DFT results

When the reaction Ir(C2H4)2(acac)* → Ir(C2H4)(acac)* + C2H4* on Ir(111) precovered with 7.4 O per nm² (1.61 nm² cell, acac: acetylacetonate) is calculated with harmonic transition-state theory on rev-vdW-DF2 (remark: this method missed its lab check on clean surfaces' barriers; any barrier to entering the layer is left out; may be too fast, as any rise to the separated fragments isn't counted), the base-10 logarithm of the reaction probability per incident gas molecule at 300 °C, if not blocked by the layer is -1.0.
We ran harmonic transition-state theory on r2SCAN+rVV10//rev-vdW-DF2 on HCOOH* dissociation to COOH* + H* on C6H6/Mo(321) with 1.2 C6H6 species/nm² (lateral cell area: 1.67 nm²) (remark: the same calculation in rev-vdW-DF2 missed its lab check on clean surfaces' barriers; any barrier to entering the layer is left out) and found that its base-10 logarithm of the reaction probability per incident gas molecule at 300 °C, if not blocked by the layer is 0.0.
We ran harmonic transition-state theory on rev-vdW-DF2 on SiH3N(CH3)2* dissociation to SiH2N(CH3)2* + H* on the (10-12) face of Si-terminated TaSi2 carrying 7.9 CH3 per nm² (lateral cell area: 1.53 nm²) (remark: this method missed its lab check on clean surfaces' barriers; the layer has a lower arrangement that the search missed; the surface itself rearranges; may be too fast, as any rise to the separated fragments isn't counted) and found that its base-10 logarithm of the reaction probability per incident gas molecule at 300 °C, if not blocked by the layer is -10.3.
When the reaction Ni(EtCp)2* → Ni(EtCp)* + (EtCp)* on Ni/Si-terminated NiSi(111) precovered with 5.2 Cl per nm² (lateral cell area: 1.54 nm²) is calculated with harmonic transition-state theory on r2SCAN+rVV10//rev-vdW-DF2 (remark: the same calculation in rev-vdW-DF2 missed its lab check on clean surfaces' barriers; the layer rearranges into a higher form than its reference, and a lower one may exist; the search may have missed a lower arrangement of the layer; a lower path may have been missed; any barrier to entering the layer is left out; DFT didn't follow the whole path; the saddle is mainly another motion than the bond's breaking; may be too fast, as any rise to the separated fragments isn't counted), the base-10 logarithm of the reaction probability per incident gas molecule at 300 °C, if not blocked by the layer is -6.1.
When the reaction Ni(CH2CHCH2)(Cp)* → Ni(CH2CHCH2)* + (Cp)* on Ni-terminated δ-Ni2Si(100) (axes b < a < c) precovered with 3.8 Cl per nm² (lateral cell area: 1.05 nm²) is calculated with harmonic transition-state theory on RPBE//rev-vdW-DF2 (remark: the layer rearranges into a higher form than its reference, and a lower one may exist; close to its periodic image, so may depend on the cell's size; DFT didn't follow the whole path; may be too fast, as any rise to the separated fragments isn't counted), the base-10 logarithm of the reaction probability per incident gas molecule at 300 °C, if not blocked by the layer is -11.6.
When the reaction Ru(dmbd)(CO)3* → Ru(CH3C(CH)C(CH2)CH3)(CO)3* + H* on Ru(10-15) precovered with 11.8 H per nm² (1.69 nm² cell, dmbd: 2,3-dimethylbutadiene) is calculated with harmonic transition-state theory on optB88-vdW//rev-vdW-DF2 (remark: the same calculation in rev-vdW-DF2 missed its lab check on clean surfaces' barriers; may be too fast, as any rise to the separated fragments isn't counted), the base-10 logarithm of the reaction probability per incident gas molecule at 300 °C, if not blocked by the layer is 0.0.
When O transfer to the surface (WO2Cl2* → WOCl2* + O*) on the Si-terminated (112) slab of tetragonal WSi2 with a preadsorbed H layer of 7.2 atoms nm⁻² (lateral cell area: 1.24 nm²) is calculated with harmonic transition-state theory on rev-vdW-DF2 (remark: this method missed its lab check on clean surfaces' barriers; may be too fast, as any rise to the separated fragments isn't counted), the base-10 logarithm of the reaction probability per incident gas molecule at 300 °C, if not blocked by the layer is 0.0.
When RhCl(PF3)2* dissociation to Rh(PF3)2* + Cl* on Al/Rh(211) with 5.6 Al atoms/nm² (lateral cell area: 1.78 nm²) is calculated with harmonic transition-state theory on r2SCAN+rVV10//rev-vdW-DF2 (remark: the same calculation in rev-vdW-DF2 missed its lab check on clean surfaces' barriers; the slab's lower magnetic state isn't used; may be too fast, as any rise to the separated fragments isn't counted), the log10 of the reactive sticking coefficient at 300 °C is 0.0.
We ran harmonic transition-state theory on optB88-vdW//rev-vdW-DF2 on Cl loss from NiCl2* to give NiCl* and Cl* on the Si-terminated (111) facet of NiSi2 already carrying 6.1 I adatoms per nm² (lateral cell area: 1.15 nm²) (remark: the same calculation in rev-vdW-DF2 missed its lab check on clean surfaces' barriers; any barrier to entering the layer is left out; further bonds break past the saddle) and found that its base-10 logarithm of the reaction probability per incident gas molecule at 300 °C, if not blocked by the layer is 0.0.
When Cl loss from Ta(CH3)3Cl2* to give Ta(CH3)3Cl* and Cl* on the Al-terminated (110) facet of Al3Ta already carrying 17.9 Ta adatoms per nm² (lateral cell area: 1.4 nm²) is calculated with harmonic transition-state theory on r2SCAN+rVV10//rev-vdW-DF2 (remark: the same calculation in rev-vdW-DF2 missed its lab check on clean surfaces' barriers; may be too fast, as any rise to the separated fragments isn't counted), the log10 of the reactive sticking coefficient at 300 °C is 0.0.
When the reaction SiH3Cl* → SiH3* + Cl* on Si-terminated PtSi(011) (axes b < a < c) precovered with 6.3 Cl per nm² (lateral cell area: 1.58 nm²) is calculated with harmonic transition-state theory on RPBE//rev-vdW-DF2 (remark: the surface itself rearranges), the base-10 logarithm of the reaction probability per incident gas molecule at 300 °C, if not blocked by the layer is -31.2.
We ran harmonic transition-state theory on optB88-vdW//rev-vdW-DF2 on NiCl2* dissociation to NiCl* and Cl* on the Al/Ni-terminated NiAl(110) surface at a preadsorbed Al coverage of 12.8 nm⁻² (lateral cell area: 0.94 nm²) (remark: the same calculation in rev-vdW-DF2 missed its lab check on clean surfaces' barriers) and found that its log10 of the reactive sticking coefficient at 300 °C is 0.0.
When the reaction Co(acac)3* → Co(CH3C(O)CHC(CH2)O)(acac)2* + H* on Co/Si-terminated CoSi(100) precovered with 20.5 Co per nm² (1.56 nm² cell, acac: acetylacetonate) is calculated with harmonic transition-state theory on RPBE//rev-vdW-DF2 (remark: may include the slab's own magnetism; may be too fast, as any rise to the separated fragments isn't counted), the log10 of the reactive sticking coefficient at 300 °C is -21.0.
We ran harmonic transition-state theory on r2SCAN+rVV10//rev-vdW-DF2 on the reaction HI* → H* + I* on Si-terminated Mo3Si(110) precovered with 6.7 I per nm² (lateral cell area: 1.35 nm²) (remark: the same calculation in rev-vdW-DF2 missed its lab check on clean surfaces' barriers; any barrier to entering the layer is left out) and found that its base-10 logarithm of the reaction probability per incident gas molecule at 300 °C, if not blocked by the layer is -4.0.
When the reaction HI* → H* + I* on Al/Co-terminated CoAl(110) precovered with 3.3 I per nm² (0.91 nm² cell) is calculated with harmonic transition-state theory on r2SCAN+rVV10//rev-vdW-DF2 (remark: the same calculation in rev-vdW-DF2 missed its lab check on clean surfaces' barriers; any barrier to entering the layer is left out; the saddle is mainly another motion than the bond's breaking; the slab's lower magnetic state isn't used), the base-10 logarithm of the reaction probability per incident gas molecule at 300 °C, if not blocked by the layer is 0.0.
When H loss from CoH(PF3)4* to give Co(PF3)4* and H* on the Si-terminated (111) facet of CoSi2 already carrying 4.7 I adatoms per nm² (lateral cell area: 1.49 nm²) is calculated with harmonic transition-state theory on RPBE//rev-vdW-DF2 (remark: may be too fast, as any rise to the separated fragments isn't counted), the base-10 logarithm of the reaction probability per incident gas molecule at 300 °C, if not blocked by the layer is -23.6.
We ran harmonic transition-state theory on RPBE//rev-vdW-DF2 on the reaction Al(CH3)2Cl* → Al(CH3)2* + Cl* on Al-terminated θ-CuAl2(001) precovered with 3.8 (Cp) per nm² (lateral cell area: 1.83 nm²) (remark: the barrier may be far too high, as the path may not begin at the reactant's lowest pose; the surface itself rearranges; the layer rearranges into a higher form than its reference, and a lower one may exist; the search may have missed a lower arrangement of the layer; any barrier to entering the layer is left out; only an estimate, as no saddle converged; may be too fast, as any rise to the separated fragments isn't counted) and found that its base-10 logarithm of the reaction probability per incident gas molecule at 300 °C, if not blocked by the layer is -14.3.
When the transfer of one chlorine atom from Al(CH3)2Cl* to the surface, leaving Al(CH3)2*, on Br-modified Al3Sc(111) (Al/Sc-terminated, 7.7 preadsorbed Br/nm²) (lateral cell area: 1.16 nm²) is calculated with harmonic transition-state theory on r2SCAN+rVV10//rev-vdW-DF2 (remark: the same calculation in rev-vdW-DF2 missed its lab check on clean surfaces' barriers; the saddle has no imaginary mode on a rigid slab; any barrier to entering the layer is left out; the saddle is mainly another motion than the bond's breaking; may be too fast, as any rise to the separated fragments isn't counted), the base-10 logarithm of the reaction probability per incident gas molecule at 300 °C, if not blocked by the layer is -10.7.